Calculated properties

1. TlCdCl3 (Pm-3m): r2SCAN theoretical band gap 2.60 eV
2. ThTeSe (P213, no. 198): HSE06 theoretical band gap 2.38 eV
3. CaBi2S4 (R-3m, no. 166): HSE06 theoretical band gap 1.86 eV
4. TbMgIn (P-62m, no. 189): PBE (remark: 4f levels left out) theoretical band gap 0.00 eV
5. BaGaGeBi (I4/mmm, no. 139): PBE theoretical band gap 0.00 eV
6. SrCd2I6 (R-3m, no. 166): HSE06+D3 theoretical band gap 3.20 eV
7. Li3AlS3 (C2, no. 5): HSE06 theoretical band gap 4.78 eV
8. LaLuOSe2 (P21/m, no. 11): HSE06 theoretical band gap 2.66 eV